Simulation summary

* rhombohedral NaSn4(PO4)3 (space group R3c): r²SCAN electric field gradient Vzz at Na 0.55 ×10²¹ V/m², asymmetry parameter of the electric field gradient at Na 0.00, magnitude of the Na quadrupole coupling constant 1.39 MHz, maximum sodium nuclear quadrupole resonance (NQR) frequency 0.697 MHz, electric field gradient Vzz at P -0.35 ×10²¹ V/m², asymmetry parameter of the electric field gradient at P 0.72
* monoclinic NbPt8Al2 (space group C2/m): r²SCAN electric field gradient Vzz at Nb -3.70 ×10²¹ V/m², asymmetry parameter of the electric field gradient at Nb 0.32, magnitude of the Nb quadrupole coupling constant 28.7 MHz, maximum niobium nuclear quadrupole resonance (NQR) frequency 4.74 MHz, electric field gradient Vzz at Al -1.13 ×10²¹ V/m², asymmetry parameter of the electric field gradient at Al 0.96
* orthorhombic La4GeBiN (space group Cmcm): r2SCAN+rVV10 electric field gradient Vzz at Ge -3.57 ×10²¹ V/m², asymmetry parameter of the electric field gradient at Ge 0.81, magnitude of the Ge quadrupole coupling constant 16.9 MHz, maximum germanium nuclear quadrupole resonance (NQR) frequency 2.66 MHz, electric field gradient Vzz at Bi 10.8 ×10²¹ V/m², asymmetry parameter of the electric field gradient at Bi 0.07
* La2MgCoSn (space group P4/mmm): r²SCAN electric field gradient Vzz at La 19.9 ×10²¹ V/m², asymmetry parameter of the electric field gradient at La 0.62, magnitude of the La quadrupole coupling constant 98.9 MHz, maximum lanthanum nuclear quadrupole resonance (NQR) frequency 20.3 MHz, electric field gradient Vzz at Mg -4.14 ×10²¹ V/m², asymmetry parameter of the electric field gradient at Mg 0.00
* rhombohedral RaMg2(AsO4)2 (space group R-3): r²SCAN electric field gradient Vzz at Ra 27.1 ×10²¹ V/m², asymmetry parameter of the electric field gradient at Ra 0.00, electric field gradient Vzz at Mg -0.133 ×10²¹ V/m², asymmetry parameter of the electric field gradient at Mg 0.00, magnitude of the Mg quadrupole coupling constant 0.638 MHz, maximum magnesium nuclear quadrupole resonance (NQR) frequency 0.191 MHz
* orthorhombic Ag3Ga2Al (space group Pmmn): r²SCAN electric field gradient Vzz at Ga -3.77 ×10²¹ V/m², asymmetry parameter of the electric field gradient at Ga 0.25, magnitude of the Ga quadrupole coupling constant 15.6 MHz, maximum gallium nuclear quadrupole resonance (NQR) frequency 7.87 MHz, electric field gradient Vzz at Al -1.54 ×10²¹ V/m², asymmetry parameter of the electric field gradient at Al 0.33
* orthorhombic NdMg5Ni (space group Cmcm): r²SCAN electric field gradient Vzz at Ni 3.87 ×10²¹ V/m², asymmetry parameter of the electric field gradient at Ni 0.38, magnitude of the Ni quadrupole coupling constant 15.1 MHz, maximum nickel nuclear quadrupole resonance (NQR) frequency 7.75 MHz
* tetragonal Y5ZnSe4 (space group I4/m): r²SCAN electric field gradient Vzz at Zn -0.42 ×10²¹ V/m², asymmetry parameter of the electric field gradient at Zn 0.00, magnitude of the Zn quadrupole coupling constant 1.25 MHz, maximum zinc nuclear quadrupole resonance (NQR) frequency 0.375 MHz, electric field gradient Vzz at Se 2.64 ×10²¹ V/m², asymmetry parameter of the electric field gradient at Se 0.78
* BaSrBi (space group P4/nmm): r2SCAN+rVV10 electric field gradient Vzz at Ba -1.17 ×10²¹ V/m², asymmetry parameter of the electric field gradient at Ba 0.00, magnitude of the Ba quadrupole coupling constant 6.70 MHz, maximum barium nuclear quadrupole resonance (NQR) frequency 3.35 MHz, electric field gradient Vzz at Sr -3.63 ×10²¹ V/m², asymmetry parameter of the electric field gradient at Sr 0.00
* orthorhombic KNiPO4·H2O (space group Pmn2_1): r2SCAN+U electric field gradient Vzz at P -2.74 ×10²¹ V/m², asymmetry parameter of the electric field gradient at P 0.68
* orthorhombic LaMnB4 (space group Pbam): r²SCAN electric field gradient Vzz at La -2.74 ×10²¹ V/m², asymmetry parameter of the electric field gradient at La 0.64, magnitude of the La quadrupole coupling constant 13.7 MHz, maximum lanthanum nuclear quadrupole resonance (NQR) frequency 2.80 MHz, electric field gradient Vzz at Mn -4.24 ×10²¹ V/m², asymmetry parameter of the electric field gradient at Mn 0.46
* triclinic C13H10BrN5O8 (space group P1): r2SCAN+rVV10 electric field gradient Vzz at Br 82.5 ×10²¹ V/m², asymmetry parameter of the electric field gradient at Br 0.16, magnitude of the Br quadrupole coupling constant 616 MHz, maximum bromine nuclear quadrupole resonance (NQR) frequency 309 MHz
* trigonal Ca2MgAu3 (space group P-3m1): r²SCAN electric field gradient Vzz at Mg -0.41 ×10²¹ V/m², asymmetry parameter of the electric field gradient at Mg 0.00, magnitude of the Mg quadrupole coupling constant 1.97 MHz, maximum magnesium nuclear quadrupole resonance (NQR) frequency 0.590 MHz
* monoclinic Ca2Ga3Sn (space group Cm): r²SCAN electric field gradient Vzz at Sn 7.48 ×10²¹ V/m², asymmetry parameter of the electric field gradient at Sn 0.41
* monoclinic Tl2IrBr2Cl4 (space group C2/m): r2SCAN+rVV10 electric field gradient Vzz at Tl 3.17 ×10²¹ V/m², asymmetry parameter of the electric field gradient at Tl 0.00, electric field gradient Vzz at Br 37.5 ×10²¹ V/m², asymmetry parameter of the electric field gradient at Br 0.00, magnitude of the Br quadrupole coupling constant 280 MHz, maximum bromine nuclear quadrupole resonance (NQR) frequency 140 MHz
* monoclinic MnTa2S6 (space group C2/m): r2SCAN+rVV10 electric field gradient Vzz at Mn 3.90 ×10²¹ V/m², asymmetry parameter of the electric field gradient at Mn 0.80, magnitude of the Mn quadrupole coupling constant 31.1 MHz, maximum manganese nuclear quadrupole resonance (NQR) frequency 8.52 MHz, electric field gradient Vzz at Ta -9.50 ×10²¹ V/m², asymmetry parameter of the electric field gradient at Ta 0.67
* Pt2Te (space group Cmcm): r2SCAN+rVV10 electric field gradient Vzz at Te -13.7 ×10²¹ V/m², asymmetry parameter of the electric field gradient at Te 0.33
* tetragonal NpPS4 (space group I4_1/acd): r²SCAN electric field gradient Vzz at P 0.34 ×10²¹ V/m², asymmetry parameter of the electric field gradient at P 0.47
* KNa2CuF6 (space group P21/c): r²SCAN electric field gradient Vzz at K -4.13 ×10²¹ V/m², asymmetry parameter of the electric field gradient at K 0.38, magnitude of the K quadrupole coupling constant 6.02 MHz, maximum potassium nuclear quadrupole resonance (NQR) frequency 3.08 MHz, electric field gradient Vzz at Na -0.80 ×10²¹ V/m², asymmetry parameter of the electric field gradient at Na 0.47
* tetragonal SrBeGeO4 (space group I-4): r²SCAN electric field gradient Vzz at O 8.61 ×10²¹ V/m², asymmetry parameter of the electric field gradient at O 0.12, magnitude of the O quadrupole coupling constant 5.33 MHz, maximum oxygen nuclear quadrupole resonance (NQR) frequency 1.59 MHz
* tetragonal Nb4CoNi (space group P4/mcc): r²SCAN electric field gradient Vzz at Nb -4.57 ×10²¹ V/m², asymmetry parameter of the electric field gradient at Nb 0.92, magnitude of the Nb quadrupole coupling constant 35.4 MHz, maximum niobium nuclear quadrupole resonance (NQR) frequency 5.47 MHz, electric field gradient Vzz at Co 0.75 ×10²¹ V/m², asymmetry parameter of the electric field gradient at Co 0.00
* hexagonal Mg4Rh2GaAl (space group P-6m2): r²SCAN electric field gradient Vzz at Ga 13.7 ×10²¹ V/m², asymmetry parameter of the electric field gradient at Ga 0.00, magnitude of the Ga quadrupole coupling constant 56.7 MHz, maximum gallium nuclear quadrupole resonance (NQR) frequency 28.3 MHz, electric field gradient Vzz at Al 4.61 ×10²¹ V/m², asymmetry parameter of the electric field gradient at Al 0.00
* La2Cu2Ga3 (space group C2/m): r²SCAN electric field gradient Vzz at La 6.47 ×10²¹ V/m², asymmetry parameter of the electric field gradient at La 0.58, magnitude of the La quadrupole coupling constant 32.2 MHz, maximum lanthanum nuclear quadrupole resonance (NQR) frequency 6.66 MHz, electric field gradient Vzz at Cu -1.51 ×10²¹ V/m², asymmetry parameter of the electric field gradient at Cu 0.30
* monoclinic TlAuPSe2S (space group C2/m): r2SCAN+rVV10 electric field gradient Vzz at S 18.1 ×10²¹ V/m², asymmetry parameter of the electric field gradient at S 0.15, magnitude of the S quadrupole coupling constant 30.5 MHz, maximum sulfur nuclear quadrupole resonance (NQR) frequency 15.3 MHz
* LaRhCuGa2 (space group P4/nmm): r²SCAN electric field gradient Vzz at La 6.33 ×10²¹ V/m², asymmetry parameter of the electric field gradient at La 0.00, magnitude of the La quadrupole coupling constant 31.5 MHz, maximum lanthanum nuclear quadrupole resonance (NQR) frequency 6.76 MHz, electric field gradient Vzz at Rh -3.85 ×10²¹ V/m², asymmetry parameter of the electric field gradient at Rh 0.00
* Ce3CI5 (space group P-1): r2SCAN+U electric field gradient Vzz at C -2.49 ×10²¹ V/m², asymmetry parameter of the electric field gradient at C 0.04
* monoclinic Tl2PaF7 (space group C2/c): r²SCAN electric field gradient Vzz at Tl -4.06 ×10²¹ V/m², asymmetry parameter of the electric field gradient at Tl 0.73, electric field gradient Vzz at Pa 45.9 ×10²¹ V/m², asymmetry parameter of the electric field gradient at Pa 0.39
* cubic Zr4Fe7Si6 (space group Im-3m): r²SCAN electric field gradient Vzz at Zr 13.2 ×10²¹ V/m², asymmetry parameter of the electric field gradient at Zr 0.03, magnitude of the Zr quadrupole coupling constant 56.2 MHz, maximum zirconium nuclear quadrupole resonance (NQR) frequency 16.8 MHz, electric field gradient Vzz at Si 3.00 ×10²¹ V/m², asymmetry parameter of the electric field gradient at Si 0.19
* monoclinic Cd3(TeO3)2Cl2 (space group C2/m): r2SCAN+rVV10 electric field gradient Vzz at Te -42.2 ×10²¹ V/m², asymmetry parameter of the electric field gradient at Te 0.26, electric field gradient Vzz at Cl -5.13 ×10²¹ V/m², asymmetry parameter of the electric field gradient at Cl 0.36, magnitude of the Cl quadrupole coupling constant 10.1 MHz, maximum chlorine nuclear quadrupole resonance (NQR) frequency 5.17 MHz
* triclinic C10H24Cl3CuN (space group P-1): r2SCAN+rVV10 electric field gradient Vzz at N -1.70 ×10²¹ V/m², asymmetry parameter of the electric field gradient at N 0.33, magnitude of the N quadrupole coupling constant 0.838 MHz, maximum nitrogen nuclear quadrupole resonance (NQR) frequency 0.698 MHz, electric field gradient Vzz at Cu -7.88 ×10²¹ V/m², asymmetry parameter of the electric field gradient at Cu 0.09
* monoclinic Sc2Rh3Ga2 (space group C2/m): r²SCAN electric field gradient Vzz at Sc 3.37 ×10²¹ V/m², asymmetry parameter of the electric field gradient at Sc 0.08, magnitude of the Sc quadrupole coupling constant 17.9 MHz, maximum scandium nuclear quadrupole resonance (NQR) frequency 3.84 MHz, electric field gradient Vzz at Ga -8.43 ×10²¹ V/m², asymmetry parameter of the electric field gradient at Ga 0.07
* rhombohedral V2PTe2 (space group R-3m): r2SCAN+rVV10 electric field gradient Vzz at V 2.72 ×10²¹ V/m², asymmetry parameter of the electric field gradient at V 0.59, magnitude of the V quadrupole coupling constant 3.43 MHz, maximum vanadium nuclear quadrupole resonance (NQR) frequency 0.707 MHz, electric field gradient Vzz at P 1.41 ×10²¹ V/m², asymmetry parameter of the electric field gradient at P 0.57